Simulation summary

| compound | symmetry | case | measured | theory | remark | result |
|---|---|---|---|---|---|---|
| elemental iron | R-3m | at a (111) biaxial strain of +4.5% | unstrained Fe (γ, Fm-3m): ordered moment = 0.7 μB (for Fe, neutron diffraction) | PW91 | - | density of states within about 0.4 eV of the Fermi level 0.929 states/eV per atom; spin polarisation near the Fermi level 26.45 %; largest spin moment on one atom 2.247 μB |
| ordered Hf$_{0.25}$Zr$_{0.75}$N | C2/m | - | - | DFT-PBE | - | density of states within about 0.4 eV of the Fermi level 0.323 states/eV per atom |
| 211 MAX phase vanadium aluminium carbide | - | - | - | DFT-PBEsol | - | density of states within about 0.4 eV of the Fermi level 0.542 states/eV per atom |
| TiTaSi$_4$ | F222 | neutral $\mathrm{V_{Ta}}$, supercell size: 48 atoms | - | DFT-r2SCAN | - | density of states within about 0.4 eV of the Fermi level 0.290 states/eV per atom |
| VWN$_2$ | Imm2 | $\mathrm{Nb_{V}}$, on 1 of 8 sublattice sites | - | optB88-vdW | - | density of states within about 0.4 eV of the Fermi level 0.499 states/eV per atom |
| InBSb$_2$ | P-4m2 | $\mathrm{Sn_{In}}$, on 1 of 8 sublattice sites | - | DFT-PBEsol | - | density of states within about 0.4 eV of the Fermi level 0.213 states/eV per atom |
| 2H-niobium(IV) selenide | - | neutral $\mathrm{Se_{i}}$, supercell size: 24 atoms | - | r²SCAN+D3(BJ) | - | density of states within about 0.4 eV of the Fermi level 0.459 states/eV per atom |
| NbMoSSe3 | P3m1 | P substituting for S, 1 in 4 | - | PBE+D3(BJ) | - | density of states within about 0.4 eV of the Fermi level 0.389 states/eV per atom |
| rock-salt hafnium(IV) carbide | Fm-3m | $\mathrm{Nb_{Hf}}$, dopant: Nb, 25% | - | DFT-PBE | doubtful | density of states within about 0.4 eV of the Fermi level 0.211 states/eV per atom |
| NbWSe$_4$ | - | $\mathrm{Bi_{Nb}}$ in a sheet, dopant: Bi, 25% | - | WC | - | density of states within about 0.4 eV of the Fermi level 0.370 states/eV per atom |
| Zr$_4$C$_3$N | R-3m | $\mathrm{S_{N}}$, on 1 of 4 sublattice sites | - | DFT-PBEsol | - | density of states within about 0.4 eV of the Fermi level 0.194 states/eV per atom |
| BiSb3Te6 | Cm | neutral Te vacancy (site 2 of 6), 30-atom cell | - | DFT-r2SCAN | - | density of states within about 0.4 eV of the Fermi level 0.118 states/eV per atom |